Simulation summary

With r2SCAN on HSE06 geometries, we obtain for germanium substituting for zirconium paired with germanium substituting for zirconium in m-zirconium dioxide (charge -1, spin 1/2, about C1 symmetry, nucleus: Zr with 7 O at 2.05 to 2.27 Å, 3.64 Å from the atom with the most spin) (remark: this charge is never the stable one; the isotropic part lacks core polarization; in a test radical the isotropic part was over 25% off the all-electron value) an axial ⁹¹Zr hyperfine coupling b (A∥ = a + 2b) of -1.16 MHz.